## zinc-blende GaAs (space group F-43m), interstitial Cr, charge +1, 5 unpaired electrons
r2SCAN results
direction-independent on-site spring constant k of chromium: 4.6 eV/Å²

## monoclinic hafnia (space group #14), substitutional Cr impurity at the Hf site (Cr_Hf), defect charge -1, spin magnetic moment 3 μ_B
PBEsol results
on-site IFC of Cr (softest axis): 14.5 eV/Å²
middle eigenvalue of the on-site force-constant matrix of Cr: 15.8 eV/Å²
on-site spring constant k_max of chromium in the direction of greatest stiffness: 21.2 eV/Å²